DFT results

HSE06 gives an extra H atom at an interstitial site in a stack of monoclinic HfO2(010) between TiN(001) electrodes (3.1 Å deep in the electrode from interface 1, areal density 9.4×10¹³ cm⁻²) (remark: one site in one model; not checked against measurements) a formation energy at the electrode's Fermi level (against H2 molecules) of 2.38 eV. HSE06 gives O vacancy (V_O) in an MIM stack of amorphous ZrO2 with TiN(001) electrodes, 5.2 more O atoms/nm² (3-fold Zr-coordinated site in a-ZrO2, 7.8 Å from the electrode's outermost plane at interface 1, 8.6×10¹³ cm⁻²) (remark: one site in one model; the defect moves or rebonds away from this site; includes another atom's leaving its site; includes a wider rearrangement of the stack; a lone defect's would differ; not checked against measurements) a formation energy at the electrode's Fermi level (against O2 molecules) of 2.49 eV, a scavenging energy to move this site's O into the electrode (negative if favourable) (on an inner site of the electrode's N, which is pushed towards the interface or into it) of 2.32 eV, a scavenging energy to move this site's O into the electrode (negative if favourable) (in a vacancy of N that the electrode already has) of -1.85 eV and an energy to move this site's O to the nearer interface (negative if favourable) of 1.37 eV. HSE06 predicts that F_O in orthorhombic Hf0.5Zr0.5O2 between TiN(111) electrodes with 5.6 extra O per nm² (d = 2.0 Å from the electrode's outermost plane, interface 1, 2 Hf + 3 Ti coordination, 6.3×10¹³ cm^-2) (remark: one site in one model; the defect moves or rebonds away from this site; run without spin; not checked against measurements) has a formation energy at the electrode's Fermi level (against F2 molecules and O2 molecules) of 1.32 eV. LAK gives Al on N's site in a stack of amorphous HfO2 and amorphous SiO2 between TiN(001) electrodes with 1.7 more O per nm² (2.3 Å from the electrode's outer plane at interface 1 (with the amorphous HfO2), at a site bonded to 5 Ti, 8.6×10¹³ per cm²) (remark: one site in one model; the defect moves or rebonds away from this site; includes another atom's leaving its site; includes a wider rearrangement of the stack; not checked against measurements) a formation energy at the electrode's Fermi level (against fcc Al and N2 molecules) of 4.54 eV. HSE06 predicts that an oxygen vacancy in an O-rich Mo(110)/m-HfO2(010)/Mo(110) stack (5.6 additional O per nm²) (interface #1, 4.5 Å from the electrode's outermost atomic layer, in the monoclinic phase of HfO2, CN = 3 (Hf), 9.4×10¹³/cm²) (remark: one site in one model; not checked against measurements) has a formation energy at the electrode's Fermi level (against O2 molecules) of 6.38 eV, a scavenging energy to move this site's O into the electrode (negative if favourable) (between the electrode's inner atoms) of 5.87 eV and an energy to move this site's O to the nearer interface (negative if favourable) of 2.70 eV. HSE06 predicts that interstitial O in a stack of amorphous SiO2 between Ru(0001) electrodes with 1.1 more O per nm² (1.2 Å from the outermost electrode layer at interface 1, areal density 10.5×10¹³ cm⁻²) (remark: one site in one model; its own relaxation would lower it; run without spin; not checked against measurements) has a formation energy at the electrode's Fermi level (against O2 molecules) of -3.14 eV. HSE06 gives an O vacancy in a stack of monoclinic HfO2(010) sandwiched between W(110) electrodes (interface #1, 9.7 Å from the electrode's outermost atomic layer, in the monoclinic phase of HfO2, CN = 3 (Hf), 9.4×10¹³/cm²) (remark: one site in one model; not checked against measurements) a formation energy at the electrode's Fermi level (against O2 molecules) of 6.45 eV, a scavenging energy to move this site's O into the electrode (negative if favourable) (between the electrode's inner atoms) of 7.11 eV and an energy to move this site's O to the nearer interface (negative if favourable) of 1.67 eV. HSE06 gives interstitial H in a stack of monoclinic HfO2(010) sandwiched between Pt(111) electrodes (1.7 Å from the outermost electrode layer at interface 1, areal density 9.4×10¹³ cm⁻²) (remark: one site in one model; run without spin; not checked against measurements) a formation energy at the electrode's Fermi level (against H2 molecules) of -0.36 eV. HSE06 predicts that H interstitial in a metal–insulator–metal stack of amorphous Al2O3 with W(110) electrodes (8.7 Å from the outer electrode plane, interface 1, amorphous Al2O3 region, 8.8×10¹³ per cm²) (remark: one site in one model; a lone defect's would differ; only one void was searched; not checked against measurements) has a formation energy at the electrode's Fermi level (against H2 molecules) of 1.29 eV. r2SCAN gives O vacancy (V_O) in an MIM stack of amorphous HfO2 with TaN(001) electrodes, 4.8 more O atoms/nm² (d = 2.0 Å from the electrode's outermost plane, interface 1, 2 Hf + 1 Ta coordination, 8.0×10¹³ cm^-2) (remark: one site in one model; includes another atom's leaving its site; only metastable here; not checked against measurements) a formation energy at the electrode's Fermi level (against O2 molecules) of 4.79 eV, a scavenging energy to move this site's O into the electrode (negative if favourable) (in a vacancy of N that the electrode already has) of 2.88 eV and an energy to move this site's O to the nearer interface (negative if favourable) of 1.32 eV. PBEsol predicts that O interstitial in a metal–insulator–metal stack of amorphous Al2O3 with Pt(111) electrodes (3.9 Å deep in the electrode from interface 1, areal density 9.9×10¹³ cm⁻²) (remark: one site in one model; includes a wider rearrangement of the stack; not checked against measurements) has a formation energy at the electrode's Fermi level (against O2 molecules) of 1.06 eV. r2SCAN predicts that F on O's site in a stack of orthorhombic Hf0.5Zr0.5O2 between W(001) electrodes with 6.0 more O per nm² (d = 2.4 Å from the electrode's outermost plane, interface 1, 1 W + 2 Zr coordination, 7.5×10¹³ cm^-2) (remark: one site in one model; not checked against measurements) has a formation energy at the electrode's Fermi level (against F2 molecules and O2 molecules) of -0.30 eV. PBEsol predicts that interstitial N in a stack of amorphous Al2O3 between TaN(001) electrodes with 4.8 more O per nm² (in the electrode's outer plane at interface 1, 8.0×10¹³ per cm²) (remark: one site in one model; not checked against measurements) has a formation energy at the electrode's Fermi level (against N2 molecules) of 1.01 eV. HSE06 gives H interstitial in a metal–insulator–metal stack of amorphous HfO2 with Ru(0001) electrodes (3.2 Å deep in the electrode from interface 1, areal density 10.5×10¹³ cm⁻²) (remark: one site in one model; run without spin; not checked against measurements) a formation energy at the electrode's Fermi level (against H2 molecules) of 0.14 eV. PBEsol predicts that O vacancy (V_O) in an MIM stack of amorphous Ta2O5 with TiN(001) electrodes, 5.2 more O atoms/nm² (d = 2.0 Å from the electrode's outermost plane, interface 1, 1 Ta + 1 Ti coordination, 8.6×10¹³ cm^-2) (remark: one site in one model; not checked against measurements) has a formation energy at the electrode's Fermi level (against O2 molecules) of 3.66 eV, a scavenging energy to move this site's O into the electrode (negative if favourable) (on an inner site of the electrode's N, which is pushed towards the interface or into it) of 3.65 eV, a scavenging energy to move this site's O into the electrode (negative if favourable) (in a vacancy of N that the electrode already has) of -0.71 eV and an energy to move this site's O to the nearer interface (negative if favourable) of 2.42 eV. LAK gives V_O in Mo(110)/a-Al2O3/Mo(110) (3-fold Al-coordinated site in a-Al2O3, 3.7 Å from the electrode's outermost plane at interface 1, 8.9×10¹³ cm⁻²) (remark: one site in one model; includes a wider rearrangement of the stack; not checked against measurements) a formation energy at the electrode's Fermi level (against O2 molecules) of 6.83 eV, a scavenging energy to move this site's O into the electrode (negative if favourable) (between the electrode's inner atoms) of 6.16 eV and an energy to move this site's O to the nearer interface (negative if favourable) of 2.44 eV.